Calculated properties

Within HSE06 with spin–orbit coupling, Ag2CdSnS4 (Pm) is found to have a undoped conductivity over relaxation time (300 K) of 0.00039 ×10¹⁸ per Ω m s, a undoped conductivity over relaxation time (600 K) of 0.064 ×10¹⁸ per Ω m s and a undoped conductivity over relaxation time (900 K) of 0.44 ×10¹⁸ per Ω m s.
Within HSE06 with spin–orbit coupling, rhombohedral Sb2Te3 is found to have a undoped conductivity over relaxation time (c, 600 K) of 0.30 ×10¹⁸ per Ω m s and a undoped conductivity over relaxation time (c, 900 K) of 1.2 ×10¹⁸ per Ω m s.
Within r2SCAN with spin–orbit coupling, Sr6P3N (R-3) (remark: The undoped crystal's own electrons and holes change the coefficient by 10 μV/K or more up to 10¹⁸ per cm³ at 900 K, and the second set's often at heavier doping and lower temperature too. Those values hang on the gap, and on giving electrons and holes the same relaxation time. r2SCAN usually makes a gap too narrow; The holes are so heavy that they may hop rather than move in bands, which the calculation assumes) is found to have a undoped conductivity over relaxation time (600 K) of 0.00013 ×10¹⁸ per Ω m s.
Within HSE06 with spin–orbit coupling, ordered CdTe0.2S0.8 (I-4m2) is found to have a undoped conductivity over relaxation time (a, 600 K) of 3.6e-05 ×10¹⁸ per Ω m s and a undoped conductivity over relaxation time (c, 600 K) of 2.7e-05 ×10¹⁸ per Ω m s.
SnN2S2 (C2/m) was studied in r2SCAN with spin–orbit coupling, where its undoped conductivity over relaxation time (900 K) equals 0.00016 ×10¹⁸ per Ω m s.
Within HSE06 with spin–orbit coupling, C6H4Cu2N4S2 (P2_1/c) is found to have a undoped conductivity over relaxation time (900 K) of 3.5e-05 ×10¹⁸ per Ω m s.
SrGaAlTe4 (P4/nbm) was studied in HSE06 with spin–orbit coupling, where its undoped conductivity over relaxation time (a, 600 K) equals 7.9e-06 ×10¹⁸ per Ω m s and its undoped conductivity over relaxation time (c, 600 K) equals 1.2e-05 ×10¹⁸ per Ω m s.
CIPS (CuInP2S6) (Cc) was studied in r2SCAN with spin–orbit coupling, where its undoped conductivity over relaxation time (best conducting, 900 K) equals 8.6e-05 ×10¹⁸ per Ω m s, its undoped conductivity over relaxation time (second, 900 K) equals 8e-05 ×10¹⁸ per Ω m s and its undoped conductivity over relaxation time (third, 900 K) equals 2.1e-05 ×10¹⁸ per Ω m s.